Computed values

[PBEsol ΔSCF on r2SCAN+rVV10 geometries] bare W(110) surface, surface W atom (bonded to 10 W, and to O of the adsorbate; 0.1 Å above the adsorbate-free surface's top heavy atom; one of 2 alike) beside the adsorbed product of the step MoO2Cl* → MoO2* + Cl* (earlier: MoO2Cl2 dissociates at its bond to Cl), coverage 0.88 per nm² (remark: its lab check passed, but had no case like this; the product may have lower forms): Fermi-referenced W 4f7/2 XPS binding energy calibrated to a single measured peak = 31.42 eV, W 4f7/2 relative binding energy (substrate line set to zero) = 0.03 eV